{"compound": "CdKO2Rb(110) surface", "space_group": "I4mm, no. 107", "system": "slab thickness = 5.6 Å", "method": "WC", "remark": "doubtful: it includes the strain energy of another functional's geometry", "surface energy [J m⁻²]": 0.25}